RPBE//r2SCAN+rVV10 run on α-AlF3(01-12) plus one AlF3 unit, reaction Al* + PEt3(g) → Al(PEt3)* at the added Al atom (originally bonded to 5 F), 1.92 nm² cell (remark: not checked against measurements; a state may be metastable) finished: energy of reaction for ligand uptake = -0.26 eV
HSE06-D3(BJ)//r2SCAN+rVV10 run on fluorinated monoclinic HfO2(-111), with 18.3 F per nm², reaction Hf(SCH3)3* + F* + CH3SH(g) → Hf(SCH3)4* + HF(g) at a top Hf atom (originally bonded to 6 F; already out on the surface, 6.3 Å from its lattice site), in a rebuilt form of the surface, 1.31 nm² cell (remark: not checked against measurements; includes a rearrangement of the surface; the surface has many rebuilt forms, and lower ones may exist; the surface is metastable, as it has a lower form) finished: energy of reaction for ligand uptake = 0.61 eV
ωB97M-V//r2SCAN+rVV10 run on β-ZrF4(100) with one added ZrF4 unit, reaction Zr(CH3COO)3* + F* + CH3COOH(g) → Zr(CH3COO)4* + HF(g) at the added Zr atom (originally bonded to 6 F), 1.54 nm² cell (remark: not checked against measurements; a state may be metastable; crowded by its periodic images) finished: energy of reaction for ligand uptake = 0.05 eV
r2SCAN+rVV10 run on fluorinated α-Al2O3(0001), with 10.2 F per nm², reaction Al* + THF(g) → Al(THF)* at a top Al atom (originally bonded to 3 F and 3 O), in a rebuilt form of the surface, 1.37 nm² cell (remark: not checked against measurements; the surface has many rebuilt forms, and lower ones may exist) finished: energy of reaction for ligand uptake = -2.32 eV
ωB97M-V//r2SCAN+rVV10 run on CuCl (110), reaction Cu* + Cl* + CH3SH(g) → Cu(SCH3)* + HCl(g) at a top Cu atom (originally bonded to 3 Cl), 1.60 nm² cell (remark: not checked against measurements; the whole slab distorted, so it may not be the real surface) finished: energy of reaction for ligand uptake = -0.25 eV
ωB97M-V//r2SCAN+rVV10 run on TiO2 (rutile, P4₂/mnm, clean (110) surface), reaction Ti(SCH3)* + CH3SH(g) → Ti(SCH3)2* + H* (on O) at a top Ti atom (originally bonded to 5 O), 1.15 nm² cell (remark: not checked against measurements; a state may be metastable; sensitive to the slab's thickness) finished: energy of reaction for ligand uptake = -0.28 eV
HSE06-D3(BJ)//r2SCAN+rVV10 run on β-ZrF4 (100) facet, reaction Zr(CH3COO)3* + F* + CH3COOH(g) → Zr(CH3COO)4* + HF(g) at a top Zr atom (originally bonded to 6 F), 1.54 nm² cell (remark: not checked against measurements; a state may be metastable) finished: energy of reaction for ligand uptake = 0.99 eV
r2SCAN+rVV10 run on fivefold site of GaF3(01-12), reaction Ga(CO)* + CO(g) → Ga(CO)2* at a top Ga atom (originally bonded to 5 F), 2.01 nm² cell (remark: not checked against measurements; a state may be metastable) finished: energy of reaction for ligand uptake = 1.57 eV
r2SCAN+rVV10 run on β-PbF2 (111) facet, reaction PbBr* + F* + HBr(g) → PbBr2* + HF(g) at a top Pb atom (originally bonded to 7 F), 1.35 nm² cell (remark: not checked against measurements; may include a rearrangement of the surface) finished: energy of reaction for ligand uptake = -0.69 eV